Computed values

crystal	symmetry	system	theory	remark	result
MgAl<sub>2</sub>O<sub>4</sub> in the amorphous state	-	reaction Al-O + H2O → Al-OH + H-O of one molecule with one Al-O bond, lowest located in a site search for this bond type	rev-vdW-DF2 on r2SCAN+rVV10 geometries	the same calculation in r2SCAN+rVV10 missed its lab check on reaction energies; a learned potential made the glass; the search is unsure in glasses with a metal; the attacked bond doesn't fully break; includes a lasting rearrangement of the glass	energy of reaction from the separated gas molecule and glass, negative when energetically favored -0.92 eV
hydroxylated monoclinic ZrO2(-111), with 4.5 bridging OH per nm²	-	reaction O-[C5H13O2Si]* + MoO2Cl2 → O-MoO2Cl* + [C5H13O2Si]Cl* at a full inhibitor layer of trimethoxy(propyl)silane (bound by Si(nPr)(OMe)3 + H* → SiC5H13O2* + CH4O; 2.3 per nm²), less one molecule per cell,, 1.33 nm² cell, gas at 10 Pa	transition-state theory on ωB97M-V//r2SCAN+rVV10	not checked against measurements; the product can fall back, so it assumes a further step that takes 1 s; with estimated vibrations	log10 of the net rate per site in s⁻¹ at 250 °C, for this reaction in the absence of competing ones -10.7; log10 of the net rate per site in s⁻¹ at 400 °C, for this reaction in the absence of competing ones -8.3; log10 of the net rate per site in s⁻¹ at 550 °C, for this reaction in the absence of competing ones -6.8
the gas-phase reaction GaEt3(NMe3) → GaEt3 + NMe3	-	-	a collision-limit estimate on ωB97M(2)//PBE0-D3(BJ)	not checked against measurements	upper-limit estimate of log10(k<sub>∞</sub> / s⁻¹) at T = 200 °C 9.1; upper-limit estimate of log10(k<sub>∞</sub> / s⁻¹) at T = 300 °C 10.7; upper-limit estimate of log10(k<sub>∞</sub> / s⁻¹) at T = 400 °C 11.8
B4 ZnO	-	Cu<sub>Zn</sub>-N<sub>O</sub>, charge +2, spin 1, about Cs symmetry, nucleus: Zn with 3 O at 1.95 Å and 1 N at 2.13 Å, 2.13 Å from the atom with the most spin	r2SCAN on HSE06 geometries	the isotropic part lacks core polarization	isotropic part of the zinc-67 hyperfine coupling 8.02 MHz; ⁶⁷Zn anisotropic hyperfine constant b (A∥ = a + 2b) 1.52 MHz
In2O3 (Ia-3) with Nb on 6.25% of the In sites (1.9×10²¹ cm⁻³)	-	periodic array of neutral dopants, site beside 6 O, at the undoped r2SCAN lattice, site symmetry 2, no spin-orbit coupling	HSE06 on r2SCAN geometries	this method missed its lab check; another form is close in energy, and other methods may prefer it; the Fermi level is uncertain	Fermi energy measured from the top of the valence band 4.240 eV; doping-induced increase in optical bandgap 1.674 eV
amorphous In-Ga-Zn-O (In:Ga:Zn = 3:2:1)	-	O atom (neighbours Ga at 1.96 Å (which has 5 O), Ga at 1.97 Å (5 O), In at 2.21 Å (4 O), In at 2.28 Å (6 O); 3.82 Å from the defect) at an O vacancy holding one H (charge 0; as H on metal; the missing O was bonded to 1 In, 1 Ga and 1 Zn; nearest metals Ga at 1.9 Å, In at 2.0 Å, Zn at 2.3 Å, In at 2.8 Å and Ga at 3.0 Å)	r2SCAN	a learned potential made the glass; it may ionize in a larger cell; this form is never the stable one in HSE06	site-projected s spin magnetisation (PAW sphere) 0.007 electrons; atomic p spin population (PAW sphere) 0.050 electrons
CH<sub>3</sub>I(ads) → CH<sub>3</sub>(ads) + I(ads) on RhAl(110) with mixed Al/Rh termination	-	-	RPBE//rev-vdW-DF2	not checked against measurements	ΔE<sub>rxn</sub> (species adsorbed separately) -0.94 eV
sapphire (Al<sub>2</sub>O<sub>3</sub>)	-	C<sub>O</sub>-V<sub>O</sub>, charge +2, atom: C with 1 O at 1.75 Å and 3 Al at 1.96 to 2.13 Å, part of the defect	r2SCAN ΔSCF	such values missed their lab check; less sure, as charge may have moved towards the hole	C 1s core-level binding energy shift relative to substitutional C on the Al site in charge state +1 -7.32 eV; final-state relaxation contribution to the C 1s BE shift (reference: C on the Al sublattice at charge +1) -0.95 eV
diamond cubic Si	-	point defect Pb<sub>Si</sub>, zero net charge	PBEsol (partly with r2SCAN force constants) + T-matrix and Boltzmann transport	the same calculation in r2SCAN missed its lab check	critical defect concentration for a 10% drop in κ<sub>L</sub> at 300 K 1.2e+18 cm⁻³; critical defect concentration for a 50% drop in κ<sub>L</sub> at 300 K 5.1e+19 cm⁻³
α-cristobalite SiO<sub>2</sub> (101) with silanol number α<sub>OH</sub> = 4.9 nm⁻² (single silanols)	-	C atom (in a molecule with no bond to the surface; bonded to 3 H and N; one of 3 alike) of intact adsorbed NMe3, areal coverage of 0.61 per square nanometer	r2SCAN+rVV10	-	minimum C–H bond length 1.09 Å; maximum C–H bond length 1.10 Å; length of the C–N bond 1.46 Å; height h above the top non-H atom of the adsorbate-free slab 1.8 Å
gas-phase dissociative electron attachment e⁻ + TaCl(OMe) → TaCl⁻ + OCH3	-	-	B2GP-PLYP-D3(BJ)//ωB97X-D3(BJ)	not checked against measurements; a ground state's spin is unsure	thermochemical threshold at 0 K 4.42 eV
clean RuAl(110) surface	-	surface Ru atom (bonded to H, 6 Al and 4 Ru; level with the adsorbate-free surface's top heavy atom; one of 2 alike) beside reacted B2H6 (split into B2H4 (on Ru) and 2 × H (on Ru)), areal coverage of 1.00 per square nanometer	PBEsol ΔSCF on r2SCAN+rVV10 geometries	its lab check passed, but had no case like this; other products may be lower	Ru 3d5/2 binding energy shift relative to the substrate peak -0.08 eV
SiH<sub>4</sub> adsorbate on the Si termination of TiSi(210) (axis convention b < c < a)	-	-	RPBE//rev-vdW-DF2	the same calculation in rev-vdW-DF2 missed its lab check on binding energies	adsorption Gibbs free energy ΔG<sub>ads</sub>(T, p) at T = 200 °C and p = 10 Pa, harmonic approximation 0.71 eV; adsorption Gibbs free energy ΔG<sub>ads</sub>(T, p) at T = 300 °C and p = 10 Pa, harmonic approximation 0.95 eV; adsorption Gibbs free energy ΔG<sub>ads</sub>(T, p) at T = 400 °C and p = 10 Pa, harmonic approximation 1.19 eV
decomposition of adsorbed Ni(acac)2 to adsorbed Ni(CH<sub>3</sub>C(O)CHC(CH<sub>2</sub>)O)(acac) and adsorbed atomic hydrogen on Ni(111)	-	acac: acetylacetonate	r2SCAN+rVV10//rev-vdW-DF2	this method puts whole depositions too far uphill; its magnetic state may differ from rev-vdW-DF2's	ΔE<sub>rxn</sub> (species adsorbed separately) -0.62 eV
tetragonal polymorph of Hf<sub>0.5</sub>Zr<sub>0.5</sub>O<sub>2</sub> (P42/nmc) with tellurium replacing 12.5% of the host cations	-	no applied stress, one SQS realization with cell contents Hf<sub>14</sub>Zr<sub>14</sub>Te<sub>4</sub>O<sub>64</sub>	PBEsol	the same calculation in r2SCAN+rVV10 missed its lab check; the tetragonal cell is distorted, and is tetragonal only on average	ΔE vs. Pca2_1 55.9 meV per formula unit
the gas-phase dissociation SnCl3(NCO)⁻ → SnCl2(NCO) + Cl⁻	-	-	ωB97M-V//ωB97X-D3(BJ)	not checked against measurements	reaction energy for dissociation at 0 K 2.53 eV
gaseous InH(NH2)	-	name: amidohydridoindium	ωB97M-V//ωB97X-D3(BJ)	a structure keeps a stray imaginary mode	In 5p character of the excess-electron orbital in the relaxed anion 43 %; In 5s character of the excess-electron orbital in the relaxed anion 32 %; H 1s character of the excess-electron orbital in the relaxed anion 18 %; RMS orbital radius of the additional electron in the relaxed negative ion 2.1 Å
Al<sub>3</sub>Sc	Pm-3m	point defect Ru<sub>Sc</sub>	r2SCAN	not checked against measurements	heat of solution of ruthenium (references: bulk Ru and bulk Sc) 1.55 eV
Ni<sub>2</sub>SnP	Pnma	structure optimized with r2SCAN, axes chosen so that a > c > b	LAK	-	product of bulk resistivity and electron mean free path for current along a, with constant mean free path 19.9 ×10⁻¹⁶ Ω m²; ρ₀λ product along b (constant mean free path approximation) 9.72 ×10⁻¹⁶ Ω m²; ρ₀λ product along c (constant mean free path approximation) 25.2 ×10⁻¹⁶ Ω m²; resistivity-mean free path product ρλ in the constant-λ approximation (from the orientationally averaged conductivity) 15.6 ×10⁻¹⁶ Ω m²
reaction WOCl<sub>3</sub>(g) → WOCl<sub>2</sub>(g) + Cl(g)	-	-	CCSD(T)//ωB97X-D3(BJ)	not checked against measurements; some of this molecule's thresholds have a large triples correction; a ground state's spin is unsure	bond cleavage energy at 0 K 3.72 eV
amorphous InGaZnO<sub>4</sub> generated with a cooling rate of 3 K/ps	-	Zn atom (bonded to 4 O at 1.94 to 2.09 Å), undefected host, quenched structure no. 7	LAK on r2SCAN geometries	such values missed their lab check; a learned potential made the glass; the sign means little, as η is near 1	QCC C_Q for Zn-67 18.2 MHz
rutile-structured TiO<sub>2</sub>	-	(111)-oriented film, in-plane lattice constants fixed to those of MoO<sub>2</sub>, space group C2/c	PBEsol	not checked against measurements	strain energy referenced to the fully relaxed, stress-free cell 58.2 meV per formula unit; mean in-plane stress σ<sub>∥</sub> (tension positive) 5.9 GPa; strain applied to the film plane via the basal-plane lattice parameter (tension positive) 5.49 %; film in-plane strain set through cell parameter c (positive in tension) -5.65 %
reaction Mo((CH3)3CN)2(N(CH3)2)2* + O* → Mo(CH3C(CH2)(CH3)N)((CH3)3CN)(N(CH3)2)2* + OH* on Mo(110) precovered with 4.6 O per nm²	-	slab area 1.75 × 10⁻¹⁴ cm² per cell	RPBE//rev-vdW-DF2	-	activation energy relative to the separately adsorbed reactants 2.16 eV
monoclinic HfO<sub>2</sub> (P21/c) with 3.12% of its metal sites occupied by Sn and 1.56% of its O sites empty, the vacancies being uncompensated	-	no applied stress, one SQS realization with cell contents Hf<sub>31</sub>SnO<sub>63</sub>	r2SCAN+rVV10	not checked against measurements	average clamped static dielectric constant 18.1; mean optical dielectric constant 4.70; smallest principal component of the clamped static dielectric tensor 14.9; intermediate principal static dielectric constant at constant strain 19.0; largest principal static dielectric constant at fixed strain 20.4
gaseous WCl2	-	name: tungsten dichloride	ωB97M-V//ωB97X-D3(BJ)	a ground state's spin is unsure	energy of the relaxed cation relative to the cation at the neutral geometry -0.27 eV; ΔE<sub>relax</sub> (anion, neutral geometry → anion geometry) -0.22 eV
the reaction SiCl3N(CH3)2* → N(CH3)2* + SiCl3* on Si-terminated C54-TiSi2(111)	-	-	r2SCAN+rVV10//rev-vdW-DF2	the same calculation in rev-vdW-DF2 missed its lab check; only an estimate, as no saddle converged	activation energy from the adsorbed reactant 1.41 eV; TS energy vs. gas-phase reactant 0.74 eV
TaSi<sub>2</sub>	P6<sub>2</sub>22	point defect O<sub>i</sub>	RPBE	not checked against measurements	defect formation energy relative to the lowest-energy O site at the Ta-rich limit where a native defect becomes spontaneous 0.88 eV; defect formation energy relative to the lowest-energy O site at the Si-rich limit where a native defect becomes spontaneous 1.72 eV; formation energy above that of the most favorable O site, for chemical potentials at the middle of their allowed range 0.00 eV
the gas-phase reaction AlMeCl2(PH3) → AlMeCl2 + PH3	-	-	PBE0-D3(BJ)	this method missed its lab check	bond dissociation energy at 298 K (as an enthalpy) 68.0 kJ mol⁻¹; reaction entropy at 298 K and 1 bar 136 J/(mol K)
appearance of O⁺ from gaseous NbO<sub>2</sub>Br under electron impact (co-products: NbOBr + 2 e⁻)	-	-	r2SCAN-D4//ωB97X-D3(BJ)	not checked against measurements	thermochemical threshold at 0 K 20.52 eV
adsorbed NH<sub>2</sub> on rutile TiO<sub>2</sub>(110) after chlorination to 2.6 terminal plus 2.6 bridging Cl per nm²	-	molecular adsorption, coverage 0.87 nm⁻²	r2SCAN+rVV10	-	min. d(N–Ti), adsorbate N to surface Ti 2.14 Å; shortest N-H···Cl hydrogen bond length, from adsorbate H to acceptor Cl 2.57 Å; largest change in N–H bond distance upon adsorption -0.008 Å
detachment of the C(CHCH<sub>3</sub>)CHCHCHCHCH ring from Ru(cyclo[C(CHCH<sub>3</sub>)CHCHCHCHCH])* on Ru(0001), with both the ring and Ru remaining adsorbed	-	-	RPBE//rev-vdW-DF2	this method puts whole depositions too far uphill	ΔE<sub>rxn</sub> (species adsorbed separately) -0.41 eV
boron-doped wurtzite GaN (8.33% of cation sites)	-	(0001) film, -2% epitaxial strain, one Ga<sub>44</sub>B<sub>4</sub>N<sub>48</sub> SQS supercell, single-domain state	r2SCAN+rVV10	-	clamped-ion term e33^(0) -0.94 C m⁻²; e33 (internal-strain contribution) 1.19 C m⁻²; elastic stiffness coefficient C33, clamped-ion contribution 524 GPa